formula & symmetry & system & lab value & theory & remark & result \\
\hline
SnSi2Ge3 & I-4m2 & - & - & GLLB-SC & - & directionally averaged hole effective mass (harmonic mean) 0.104 m₀ \\
CuZnO2 & R3m & - & - & vdW-DF-cx & - & DOS near EF (about ±0.4 eV) 0.648 states/eV per atom \\
ordered In0.5Al0.5N & P3m1 & S replacing N (S_N) (next to 4 In), 25% S-doped & - & DFT (LDA) & doubtful & net magnetic moment of the simulation cell (spin only) 0.162 μB; maximum site-projected spin moment 0.039 μB \\
rock salt hafnium(III) nitride(001) surface & - & d_slab = 13.6 Å & HfN (Fm-3m): work function = 3.7 eV & DFT-PBEsol & - & WF 2.33 eV \\
Na2Ga2Se3 & C2/m & Br substituting for Se (site 1 of 2), 1 in 12 & - & PBE+D3 & doubtful: the moment doesn't fit the electron count, so bands are partly filled on this k-mesh & net magnetic moment of the simulation cell (spin only) 0.752 μB; maximum site-projected spin moment 0.145 μB \\
SbI3Cl5F3 & P1 & - & - & PBE+D3(BJ) & - & mean atomic volume 29.9 A^3/atom \\
LaNiBN(100) surface & P4/nmm & d_slab = 5.6 Å & - & DFT-PBE & - & WF 2.93 eV \\
CoFe & C2/m & - & Fe0.5Co0.5 (alloy): ordered moment = 2.9 μB (for Fe, neutron diffraction) & DFT-PBE & - & DOS near EF (about ±0.4 eV) 0.785 states/eV per atom; spin polarization near EF -54.22 %; maximum site-projected spin moment 2.696 μB \\
TiMo3N4 & P-3m1 & - & - & DFT-r2SCAN & - & DOS near EF (about ±0.4 eV) 0.377 states/eV per atom \\
HfZr2Se6 & P-31m & - & - & PBE+D3(BJ) & - & mean atomic volume 24.2 A^3/atom \\
Fe5Ni(100) surface & Cmmm & d_slab = 4.0 Å & - & MACE-MPA-0 (machine-learned potential) & - & surface energy per unit area 2.10 J/m2 \\
ordered Mg1.5Hg0.5GeSe4 & C2 & - & - & PET-OMat-S (machine-learned potential) & - & bulk modulus 28 GPa \\